Calculated properties

| Formula | Symmetry | System | Theory | E − E(Cm ordering) [meV atom⁻¹] |
|---|---|---|---|---|
| BiSr$_2$SbO$_2$S$_3$ | #2 | P-1 chemical order, 80% hetero-pairs | HSE06 hybrid DFT | -0.320 |
| HgLi$_2$GeS$_3$Se | #1 | P1 chemical order, 67% hetero-pairs | SevenNet-0 (machine-learned potential) | 2.353 |